First-principles data

Compound; System; Functional; A(⁷Li) principal value (smallest in magnitude) [MHz]; Intermediate-magnitude principal value of the ⁷Li hyperfine tensor [MHz]; ⁷Li principal hyperfine coupling constant of largest magnitude [MHz]
diamond cubic elemental silicon; Li_i–V_Si pair, charge +1, spin 1, about C3v symmetry, nucleus: Li with 3 Si at 2.48 to 2.49 Å, part of the defect, 2.48 Å from the atom with the most spin; HSE; 21.0; 29.3; 29.3